Simulation summary

formula  space group  functional  result
RbTlTe2  I-4m2  r2SCAN  volume 39.7 Å³ per atom
Mn2FeCrO6  R3, #146  r2SCAN  energy of formation -2.02 eV per atom
Al7CrO10(OH)4  P1  r²SCAN+U  bulk modulus 209 GPa
Rh5Te  P4/nmm, #129  PBE  volume 17.9 Å³ per atom